Computed values

[r2SCAN+rVV10] CsTlMgBr6 [P312]: in-plane electron effective mass m*ab = 1.0 m_e, electron effective mass along [001] = 1.4 m_e